HSE06 hybrid DFT gives an Er substitutional on Hf (ErHf) in tetragonal hafnium oxide (with the pure elements as reservoirs) (remark: a hybrid suits this metal reservoir poorly; the guest's 4f shell is frozen; not checked against measurements) a formation energy with Fermi level at valence band top (charge +1) of 0.72 eV.
ωB97M-V/SMD//B3LYP-D4 predicts that the first intermediate in the aqueous cleavage of the Mo-N bond of MoO2(OH)-NHMoO2OH (a cluster model of the oxidised surface of a nitride of Mo) by H2O2 (keeping its O-O bond) (3 further explicit waters, etchant at 1 mol/L, a path on which the metal first binds the new group; at this point: with the bond whole and a new group other than water on the metal) has a Mo-N Wiberg bond order (bond to the leaving group) of 0.42, an intrinsic atomic orbital charge on the central Mo of 1.85 e and an intrinsic atomic orbital charge on the leaving N of -0.94 e.
HSE06 ΔSCF on r2SCAN geometries gives a complex of a F substitutional on O and a Mg substitutional on Sc (FO–MgSc) in C-type scandium oxide (charge 0, on the Sc site with 6 O at 2.12 Å, atom: Mg with 5 O at 2.04 to 2.11 Å and 1 F at 2.20 Å, part of the defect) (remark: such values missed their lab check, which had only other elements; the frozen core may make Mg's shifts 10 to 20% too large) a core-level Mg 2p binding-energy shift (relative to Mg on Sc's site at charge -1) of 0.48 eV.
a collision-limit estimate on CCSD(T)//PBE0-D3(BJ) gives the gas-phase reaction CoF2 → CoF + F (remark: not checked against measurements; the program warned about an electronic state; a large T1 diagnostic) a log10 of an upper bound on the high-pressure rate constant in s⁻¹ (200 °C) of -44.4, a log10 of an upper bound on the high-pressure rate constant in s⁻¹ (300 °C) of -33.7 and a log10 of an upper bound on the high-pressure rate constant in s⁻¹ (400 °C) of -26.3.
ωB97M-V//r2SCAN+rVV10 gives aniline adsorbed on Si(100)-(2×1), with one Br on each dimer atom (coverage 0.85 per nm², intact) (remark: not checked against measurements) an adsorption energy (negative if bound) of -0.49 eV.
r2SCAN meta-GGA gives a single interstitial In atom in a-HfO2 (charge 0, mean over cells' lowest sites) (remark: not checked against measurements; a learned potential made the glass; charge or spin leaves the guest in some cells) a solution energy (against bulk In) of 2.51 eV and a solution energy (against a free In atom) of 0.11 eV.
HSE06 on r2SCAN geometries gives a Ga atom (bonded to 4 O at 1.79 to 1.95 Å) in amorphous InGaZnO_x (In/Ga/Zn molar ratio 1/4/1) (defect-free, quenched sample 7) (remark: such values missed their lab check; a learned potential made the glass) a quadrupole coupling C_Q of ⁷¹Ga of 26.3 MHz.
rev-vdW-DF2 gives the reaction Rh(acac)(cod)* → Rh(cod)* + acac* on Rh(111) precovered with 5.7 CO per nm² (1.57 nm² cell, acac: acetylacetonate, cod: 1,5-cyclooctadiene) (remark: this method missed its lab check on clean surfaces' barriers; DFT didn't follow the whole path) an activation barrier from the adsorbed reactant of 0.42 eV and an energy of the transition state relative to the gas-phase reactant of -2.43 eV.
r2SCAN meta-GGA gives a Zn atom (bonded to 4 O at 1.91 to 2.07 Å) in amorphous InGaZnO_x (In/Ga/Zn molar ratio 1/2/1) (defect-free, quenched sample 8) (remark: such values missed their lab check; a learned potential made the glass) a quadrupole coupling C_Q of ⁶⁷Zn of 24.7 MHz and a field-gradient asymmetry η of 0.49.
HSE06 on r2SCAN geometries gives F-43m GaAs containing 6.9×10²⁰ cm⁻³ of Sc_Ga defects (3.12% of Ga sites) (periodic array of neutral dopants, at the undoped r2SCAN lattice, no spin-orbit coupling) (remark: not checked against measurements) an energy of the conduction valley at L relative to the band edge (undoped host) of 0.411 eV and a change on doping in the energy of the conduction valley at L relative to the band edge of -0.009 eV.
PBEsol on r2SCAN+rVV10 geometries gives a shorted metal-ferroelectric-metal structure of Pca2_1 Hf0.5Zr0.5O2(001) with Ti-terminated TiN(111) as top and bottom electrodes (8 cation planes thick, ordered alloy, rock-salt TiN strained to fit the film, single domain, polarization counted from cubic fluorite, with Si in place of all the outermost cations at its top interface, polarized toward the top interface) (remark: the same calculation in HSE06 missed its lab check; an interface reacted) an electron barrier (interface that the polarization points away from) of 0.70 eV, an electron barrier (interface that the polarization points toward) of 0.32 eV, a hole barrier (interface that the polarization points away from) of 3.31 eV and a hole barrier (interface that the polarization points toward) of 3.69 eV.
r2SCAN on HSE06 geometries gives a complex of a Hf substitutional on Si and interstitial O (Hf(Si)–O(i)) in β-silicon nitride (charge -1, spin 1/2, about C1 symmetry, nucleus: O with 1 Si at 1.79 Å, 1 Hf at 2.04 Å and 1 N at 2.06 Å, part of the defect and with the most spin) (remark: this charge is never the stable one) a quadrupole coupling eQVzz/h of ¹⁷O of -5.68 MHz and a net spin on the atom (in its Voronoi cell) of 0.467 electrons.
HSE06 ΔSCF on r2SCAN+rVV10 geometries gives a Si atom (in C2H8NSi; bonded to 2 H and N, and to O of the surface) of reacted SiH3(NMe2) (split into C2H8NSi (on O) and H (on Si)) on dried amorphous SiO2, with strained, exposed Si and 1.4 free OH per nm² (coverage 0.69 per nm²) (remark: its lab check passed, but had no case like this; one small patch, and a learned potential made the glass; the surface is metastable, as it has a lower form; other products may be lower) a core-level Si 2p3/2 binding energy (from the vacuum level of the adsorbate-free surface, calibrated to one measured line) of 107.34 eV and a core-level Si 2p3/2 binding-energy shift (relative to the substrate's own line) of -1.51 eV.
r2SCAN meta-GGA gives wurtzite Zn0.67Mg0.33O with uncompensated vacancies on 4.17% of the O sites (stress-free, one quasi-random Zn32Mg16O46 cell, uniform polarization reversal through the layered hexagonal structure) (remark: not checked against measurements) a switching barrier of 65.1 meV per formula unit, an energy of the reversed state relative to the start, with the dopants left in place of -0.2 meV per formula unit and a spontaneous polarization (half the charge switched along c) of 82.8 μC/cm².
PBEsol on HSE06 geometries gives Tc on In's site in bixbyite In2O3 in Ia-3 (charge +3, spin 1/2, on the In site with 6 O at a mean 2.19 Å, about C2 symmetry, nucleus: O with 1 Tc at 1.78 Å and 1 In at 2.40 Å, 1.78 Å from the atom with the most spin, mean of 2 alike) (remark: the sign means little, as η is near 1) a quadrupole coupling eQVzz/h of ¹⁷O of -2.89 MHz.
PBEsol on r2SCAN geometries gives a single interstitial Sn atom in a-La2O3 (mean over cells' lowest sites) (remark: not checked against measurements; a learned potential made the glass; this method may prefer other sites) a transition level above valence band (+4/+2) of 1.08 eV and a transition level above valence band (+2/0) of 2.64 eV.
r2SCAN meta-GGA gives As on Ga's site at the As core of the Frank partial of vacancy type in GaAs in F-43m (Burgers vector 1/3⟨111⟩, line along ⟨110⟩, fault plane (111), lowest core structure found, one defect per 16.0 Å of line) (remark: not checked against measurements) a transition level above the bulk valence band (+2/+1, in the bulk) of 0.22 eV and a transition level above the bulk valence band (+1/0, in the bulk) of 0.61 eV.
LAK on r2SCAN geometries predicts that a Zn atom (bonded to 3 O and 1 H; to 4 O without the defect; 1.71 Å from the defect) at an O vacancy holding one H (charge +1; as H on metal; the missing O was bonded to 2 Ga and 1 Zn; nearest metals Ga at 1.7 Å, Zn at 1.8 Å, Ga at 3.0 Å, Zn at 3.3 Å and Ga at 3.5 Å) in a-GaZnO (Ga:Zn = 2:1) (remark: such values missed their lab check; a learned potential made the glass) has a quadrupole coupling C_Q of ⁶⁷Zn of 14.0 MHz.
rev-vdW-DF2//r2SCAN+rVV10 gives the reaction Pt(MeCp)Me3 → C9H15Pt* + H* (dissociative adsorption) on bare Pt(111) facet (1.07 nm² cell) (remark: r2SCAN+rVV10 missed its lab check on barriers; a more strongly bound state lies off this path; its electronic state is in doubt) an activation barrier (from the adsorbed state) of 0.79 eV and an overall barrier (largest rise from any state to a later one) of 0.79 eV.
DFT (PBEsol) predicts that a single Ta atom adsorbed on Al(111) at a biaxial strain of −3% (remark: not checked against measurements; the adatom is metastable, as it's lower once it enters or rearranges the surface) has a hopping diffusion barrier in the easiest direction of 0.671 eV.
HSE06 hybrid DFT gives Mg on Ti's site next to a vacancy of O in tetragonal SrTiO3 in I4/mcm (charge +1, spin 1/2, on the O site with 4 Sr and 2 Ti at a mean 2.49 Å, about C1 symmetry, nucleus: Mg with 5 O at 1.94 to 2.01 Å, part of the defect, 4.21 Å from the atom with the most spin) (remark: this charge is never the stable one; some of the distortion may be the host's own) a quadrupole coupling eQVzz/h of ²⁵Mg of 9.87 MHz, a field-gradient asymmetry η of 0.06 and a net spin on the atom (in its Voronoi cell) of 0.000 electrons.
HSE06 ΔSCF on r2SCAN+rVV10 geometries predicts that a Cl atom (bonded to W; accepting an H bond from O) of intact adsorbed WOCl4 on hydroxylated alpha-phase Al2O3 (0001) with 15.3 × 10¹⁴ bridging OH groups per cm² (coverage 0.73 per nm²) (remark: not checked against measurements; a bond of the surface opens) has a core-level Cl 2p3/2 binding-energy shift (relative to Cl bonded to W in gaseous WOCl4) of -3.54 eV.
r2SCAN meta-GGA gives substitutional aluminum (Al_In) with additional fluorine near the a-HfO2/a-In2O3 heterointerface (6.7 Å into the amorphous In2O3 from interface 1) (remark: one site in one model; the glass itself may hold the carrier; includes a wider rearrangement of the stack; involves a charge at which the stack's own anions bond to each other; the same calculation in HSE06 missed its lab check) a transition level above valence band of amorphous In2O3 (+1/-1) of 0.87 eV.
PBEsol on HSE06 geometries predicts that a complex of a F substitutional on O and a F substitutional on O (FO–FO) in cubic yttrium oxide (charge +1, spin 1/2, about C1 symmetry, nucleus: F with 4 Y at 2.29 to 2.42 Å, part of the defect, 2.42 Å from the atom with the most spin) (remark: this charge is never the stable one) has a net spin on the atom (in its Voronoi cell) of 0.083 electrons.
r2SCAN meta-GGA gives H migration by the interstitial mechanism in Nb4N3 in I4/mmm (at the highest saddle for diffusion within the (001) plane, H next to 1 N) a vibrational energy ħω of H in the fixed host (lower of two modes across the path) of 195 meV and a vibrational energy ħω of H in the fixed host (higher of two modes across the path) of 352 meV.
r2SCAN meta-GGA gives a Zn atom (bonded to 4 O; 2.45 Å from the defect) at an O vacancy holding one H (charge +1; as H on metal; the missing O was bonded to 1 Ga and 3 Zn; nearest metals Ga at 1.8 Å, Zn at 2.3 Å, Zn at 2.4 Å, Zn at 2.5 Å and Zn at 3.6 Å) in a-GaZnO (Ga:Zn = 1:2) (remark: such values missed their lab check; a learned potential made the glass) a quadrupole coupling C_Q of ⁶⁷Zn of 29.3 MHz and a field-gradient asymmetry η of 0.44.
PBEsol on rescaled r2SCAN geometries gives an extra O atom in amorphous Ti35Si22N43 (in one cell, at the most stable site, with nearby atoms Si 1.67, Si 1.70, Ti 2.27 Å away, without zero-point energy) (remark: not checked against measurements; a site's energy may be too low, if the glass itself settled; a cell of the glass isn't fully settled; a most stable site has a host atom moved to another place, and a lower one may have been missed; a learned potential made the glass) a solution energy at the most stable site (per atom, from triplet O2 gas) of -4.85 eV.
r2SCAN + one-dimensional multiphonon theory with HSE06 coupling gives a complex of a Mg substitutional on Si and a Mg substitutional on Si (MgSi–MgSi) in 4H-silicon carbide in P63mc (on the hexagonal site of Si and the quasi-cubic site of Si, net spin 5 μB at charge +1 and 4 μB at charge 0, in a metastable form at charge 0) (remark: the spin is unsure; one charge would lose its carrier to a band; such values missed their lab check badly, and real capture can be far faster) a direct multiphonon capture cross-section at 300 K (hole capture at charge 0) of 1.1e-15 cm².
r2SCAN meta-GGA gives interstitial F at the Σ9 (221)[1-10] symmetric tilt grain boundary in fluorite CoSi2 (0.79 solute atoms per nm²) (remark: the solute changed the boundary's structure) an expansion normal to the boundary, relative to the clean one of 0.01 Å.
rev-vdW-DF2 gives Al(N(CH3)2)Cp adsorbed on Al-terminated D023-ZrAl3(110) (remark: this method missed its lab check) a formation energy (against Al(s), CH4(g), NH3(g) and H2(g)) of 5.31 eV.
rev-vdW-DF2 gives bond cleavage in SiHCl3* giving SiCl3* + H* on Si-terminated C54-TiSi2(111) after preadsorption of 10.3 Cl atoms nm⁻² (1.36 nm² cell) (remark: this method missed its lab check on clean surfaces' barriers; the layer has a lower arrangement that the search missed; the barrier may be too high, as the path starts above the reactants' lowest state; the surface itself rearranges; counts from the reactant's rearranged layer; the top may be too high, as its layer is in a higher form than the reactant's; may include a further rebuilding of the surface; a lower path, on which other bonds change too, may exist) an energy of the transition state relative to the gas-phase reactant of 1.63 eV.
r2SCAN on HSE06 geometries predicts that a complex of a Si substitutional on Al and an Y substitutional on Al (SiAl–YAl) in 2H-aluminum nitride (charge 0, spin 1/2, about C1 symmetry, nucleus: Al with 4 N at 1.88 to 1.90 Å, 3.12 Å from the atom with the most spin) (remark: the isotropic part lacks core polarization) has an isotropic ²⁷Al hyperfine coupling a of 58.1 MHz and an axial ²⁷Al hyperfine coupling b (A∥ = a + 2b) of 2.61 MHz.